Q: What does PBEsol+D3(BJ) give for As4 Ca1 Mg1 Zn4 in P2/m, no. 10?
A: The atomic volume is 19 Å^3/atom.

Q: What does PBEsol give for CoTe in Cmcm?
A: The atomic volume is 17 Å^3/atom.

Q: What does PBE+U give for Eu5Ag19B6 in P6/mmm?
A: The atomic volume is 19 Å^3/atom.

Q: What does r²SCAN give for As1 Ga2 P1 in P-4m2, no. 115?
A: The atomic volume is 21 Å^3/atom.